1. GdScSi [I4/mmm], +4.5% biaxial strain in the (001) plane: PBEsol volume 23.9 Å3/atom